Formula; Case; Functional; Remark; O 1s XPS peak position on a binding-energy scale zeroed at the adsorbate-free surface's vacuum level and calibrated with one measured line [eV]; O 1s binding energy shift relative to the substrate peak [eV]
(101) surface of α-cristobalite SiO2 with a single-silanol density of 4.9 nm⁻²; "O atom (in C12H29HfO4; bonded to H, C and Hf; donating an H bond to O) of reacted Hf(OiPr)4 (turned into C12H29HfO4 (with H from the slab, on O)), areal coverage of 0.61 per square nanometer"; HSE06 ΔSCF on r²SCAN+rVV10 geometries; "its lab check passed, but had no case like this; other products may be lower"; 538.45; 0.50